First-principles data

Ni<sub>5</sub>Ta (Cmmm), (001) in-plane biaxial strain of -1.5% / PET-OMat-S (machine-learned potential) / lowest optical phonon at the zone centre (negative if imaginary) 145.0 cm⁻¹